Computed values

Fe3Co3PdNi9 (Pm), Ag substituting for Co (next to 1 Co, 2 Fe, 7 Ni and 2 Pd), 1 in 6 by r2SCAN => lattice constant a 7.096 Å, lattice constant b 3.574 Å, lattice constant c 7.144 Å, mean distance from the doped site to its 12 nearest neighbours 2.615 Å, change in volume per atom 1.786 %
SrSn2 (P-3m1), Zn_{Sn}, sublattice concentration 1/18 by r2SCAN => lattice constant a 4.584 Å, lattice constant c 5.381 Å, mean distance from the doped site to its 3 nearest neighbours 2.669 Å, change in volume per atom -1.405 %
Sc2Si3 (Fdd2) by r2SCAN => lattice constant a 9.017 Å, lattice constant b 13.71 Å, lattice constant c 5.339 Å, density 3.504 g/cm³, mean distance to the nearest neighbour 2.580 Å, shortest distance between two atoms 2.453 Å
ScCr2Pd9 (P4/mmm) by r2SCAN (remark: not the ground state) => lattice constant a 3.916 Å, lattice constant c 11.79 Å